When MoMn₆Co (#187) is calculated with MACE-MPA-0 (machine-learned potential), the elastic tensor component C44 is 34.16 GPa, the Poisson's ratio (Voigt–Reuss–Hill average) is 0.357, the longitudinal wave speed c_L in a polycrystal is 4.859 km s⁻¹, the transverse acoustic velocity v_T in polycrystalline form is 2.289 km s⁻¹ and the Debye temperature from elastic constants is 339.6 K.
When ordered Sc₀.₅Ga₀.₅N (#115) is calculated with LDA, the theoretical direct gap E_g,dir is 2.922 eV.